Simulation summary

We ran DFT-PBE on barium strontium ruthenium oxide (BaSrRu2O6) (Amm2, #38) (+1% uniaxial strain along [100]) and found that its lattice constant a is 7.612 Å, its lattice constant b is 3.278 Å, its lattice constant c is 10.41 Å, its density is 6.685 g/cm³, its mean distance to the nearest neighbour is 2.137 Å and its shortest distance from Sr to its first shell of neighbours is 2.558 Å.
When ScV3FeO8 (Cmc21) is calculated with PBE+U, the lattice constant a is 5.991 Å, the lattice constant b is 10.38 Å and the lattice constant c is 9.643 Å.
When SnSi2CGe2 (Cm, #8) is calculated with DFT-r2SCAN, the lattice constant a is 12.56 Å, the lattice constant b is 3.682 Å, the lattice constant c is 5.381 Å, the density is 4.875 g/cm³, the mean distance to the nearest neighbour is 2.139 Å and the β of the conventional cell is 114.6 °.
We ran DFT-PBEsol on Cu2NCl (C2, #5) and found that its lattice constant a is 4.355 Å, its lattice constant b is 4.356 Å, its lattice constant c is 5.975 Å, its density is 5.172 g/cm³, its mean distance to the nearest neighbour is 2.029 Å and its β of the conventional cell is 90.35 °.
We ran DFT-PBEsol on In4PAs2Sb (R3m) (+1% biaxial strain in the (0001) plane) and found that its lattice constant a is 4.387 Å, its lattice constant c is 42.41 Å, its density is 5.369 g/cm³, its mean distance to the nearest neighbour is 2.634 Å, its shortest distance from In to its first shell of neighbours is 2.558 Å and its longest distance from In to its first shell of neighbours is 2.817 Å.
When RuFe2Pd (P4/mmm) (at 4 GPa) is calculated with DFT-PBEsol (remark: doubtful), the lattice constant a is 2.996 Å, the lattice constant c is 5.663 Å, the density is 10.43 g/cm³, the mean distance to the nearest neighbour is 2.536 Å, the shortest distance from Pd to its first shell of neighbours is 2.574 Å and the longest distance from Pd to its first shell of neighbours is 2.996 Å.
When Zn2SSe (P63mc) is calculated with DFT-PBE, the lattice constant a is 3.951 Å, the lattice constant c is 12.94 Å, the density is 4.590 g/cm³, the mean distance to the nearest neighbour is 2.392 Å and the shortest distance from Zn to another atom is 2.361 Å.
We ran PBE+D3(BJ) on PtSSe (P3m1, #156) (+1% uniaxial strain along [1-100]) and found that its lattice constant a is 3.701 Å, its lattice constant c is 18.77 Å, its density is 9.194 g/cm³, its mean distance to the nearest neighbour is 2.456 Å, its shortest distance from S to its first shell of neighbours is 2.419 Å and its longest distance from S to its first shell of neighbours is 2.438 Å.
We ran DFT-r2SCAN on tantalum niobium nitride (TaNb4N5) (Cm, #8) (+1.5% biaxial strain in the (001) plane) and found that its lattice constant a is 12.79 Å, its lattice constant b is 2.995 Å, its lattice constant c is 5.814 Å, its density is 9.327 g/cm³, its mean distance to the nearest neighbour is 2.216 Å and its shortest distance from Nb to its first shell of neighbours is 2.214 Å.
We ran DFT-PBEsol on lead zirconium titanium oxide (Pb2ZrTiO6) (P4mm, #99) (-2.4% biaxial strain in the (110) plane) and found that its lattice constant a is 5.613 Å, its lattice constant c is 4.169 Å, its density is 8.218 g/cm³, its mean distance to the nearest neighbour is 2.030 Å, its shortest distance from Zr to its first shell of neighbours is 1.973 Å and its longest distance from Zr to its first shell of neighbours is 2.196 Å.
We ran DFT-PBE on Sn2GeSiO8 (Pm, #6) (+1% biaxial strain in the (001) plane) and found that its lattice constant a is 4.600 Å, its lattice constant b is 3.072 Å, its lattice constant c is 9.161 Å, its density is 5.981 g/cm³, its mean distance to the nearest neighbour is 1.921 Å and its shortest distance from Si to its first shell of neighbours is 1.769 Å.
We ran DFT-PBE on calcium holmium cobalt silicide (CaHoCo2Si4) (Immm, #71) and found that its lattice constant a is 4.067 Å, its lattice constant b is 8.424 Å and its lattice constant c is 15.10 Å.